Computed values

- bare (0001) surface of α-Al2O3, ordered monolayer of the phosphonic acid C2H7O3P (R-PO(OH)2 → RPO3H* + H*, R = ethyl, H* on a surface anion), molecular coverage 3.41 nm⁻², 2 per periodic cell: rev-vdW-DF2 (remark: this kind of calculation missed its lab check; such changes were mostly too negative; protons moved, so the layer isn't quite the equation's product; includes a rearrangement of the surface) work function shift ΔΦ on coating (vacuum-level step, excluding band bending) -0.82 eV
- O transfer from adsorbed MoO2Cl to the Mo/Si-terminated tetragonal MoSi2(110) surface to give MoOCl* and O*: optB88-vdW//rev-vdW-DF2 (remark: the same calculation in rev-vdW-DF2 missed its lab check) forward barrier Ea,fwd, referenced to the adsorbed reactant 0.24 eV
- wurtzite AlN with Mg on 16.7% of the cation sites and Hf on 16.7% of the cation sites, (0001) film at 0% biaxial strain, one quasi-random Al32Mg8Hf8N48 cell, single domain: DFT-PBEsol (remark: the same calculation in r2SCAN+rVV10 missed its lab check) out-of-plane d33,f of a substrate-clamped film 11.73 pm/V
- wurtzite ZnO in which Na replaces 4.17% of the cations and 2.08% of the O sites are left vacant for charge compensation, fully relaxed, single Zn46Na2O47 SQS, single domain: DFT (LDA) (remark: not checked against measurements) elastic tensor component C11 201 GPa, elastic tensor component C12 127 GPa, elastic tensor component C13 112 GPa, elastic tensor component C33 208 GPa, elastic tensor component C44 34 GPa
- monoclinic Al7 N8 Sc1 (Cm, no. 8), point defect P_N, atomically ordered alloy, substitution at the 2a Wyckoff site, 4 neighbouring Al atoms, average site–Al distance 1.94 Å: DFT-HSE06 (remark: a further charge may be stable) highest stable charge state 6 e, lowest value of q among the stable charge states 0.00 e
- a-Ga2O3:H_i: r²SCAN + transition-state theory (remark: a learned potential made the glass; the activation energy is too high, to judge by measurements) standard deviation among samples of the activation energy of the defect diffusivity D, charge +1, 100 to 400 °C 0.17 eV
- cubic Al1 Ir1 (Pm-3m, no. 221), freestanding 4.02 nm thick membrane with (110) surface orientation, made, 19 monolayers, 300 K, transport along [001], projected onto atomic spheres: DFT-r2SCAN ballistic conductance projected onto layer 1 from the top (Al + Ir), normalized to the total 11.5 %, ballistic conductance projected onto layer 2 from the top (Al + Ir), normalized to the total 7.6 %, ballistic conductance projected onto layer 3 from the top (Al + Ir), normalized to the total 5.2 %, ballistic conductance projected onto layer 4 from the top (Al + Ir), normalized to the total 3.9 %, ballistic conductance projected onto layer 5 from the top (Al + Ir), normalized to the total 3.8 %, ballistic conductance projected onto layer 6 from the top (Al + Ir), normalized to the total 3.9 %
- cubic C (Fd-3m, no. 227), point defect Hf_C, spin-polarized, total moment 1 μB at charge state +1 and 0 μB at charge state 0: HSE06 + one-dimensional multiphonon theory (remark: from an extrapolated curve; such values missed their lab check badly, and real capture can be far faster) direct multiphonon hole capture cross-section at 300 K, charge state 0 6.1e-15 cm², direct multiphonon hole capture cross-section at 150 K, charge state 0 4.4e-15 cm², direct multiphonon hole capture cross-section at 450 K, charge state 0 7.3e-15 cm², Cp (300 K, direct multiphonon capture, defect charge q = 0 before capture) 9.1e-08 cm³/s, apparent activation energy Eσ for hole capture at charge 0, from the cross-section near 300 K 0.01 eV